{"compound": "A15 Mo3Ir", "method": "PBEsol, at 300 K with vibrations", "vibrationally corrected PBEsol equilibrium volume at 300 K [Å³/atom]": 15.18}